Formula	Space group	Theory	Magnetic moment [Bohr magnetons per atom]
Sr3AlO4F	P4/nmm	r2SCAN+rVV10	0.00
TiN	P63/mmc	DFT-r2SCAN	0.00
Cs2O	P63/mmc	HSE06+D3	0.00
Bi2Se3	C2/m	r2SCAN+rVV10	0.00
Na2ScInS4	P2/m	DFT-r2SCAN	0.00
silver subfluoride (Ag2F)	P-3m1	SCAN	0.00
ZrMnGe	P63mc	DFT-r2SCAN	1.11
CsBi6Hf15N12	P-31m	DFT-r2SCAN	0.00